Calculated properties

Within PBEsol, Sc₃InO₆ in R3 (fixed Sc₃VO₆ cell) is found to have a strong-absorption onset (α = 10 μm⁻¹) of 4.763 eV, a 589 nm reflectivity of 14.93 %, a refractive index at 589 nm of 2.259, an imaginary part of the refractive index at 589 nm of 0.000, a refractive index at 193 nm of 2.527 and an imaginary part of the refractive index at 193 nm of 1.337. SbGaO₂Se in P4mm ((001)-plane biaxial strain: +1.5%) was studied in PBEsol, where its strong-absorption onset (α = 10 μm⁻¹) equals 2.220 eV, its 589 nm reflectivity equals 34.62 %, its refractive index at 589 nm equals 3.822, its imaginary part of the refractive index at 589 nm equals 0.366, its refractive index at 193 nm equals 1.512 and its imaginary part of the refractive index at 193 nm equals 1.964.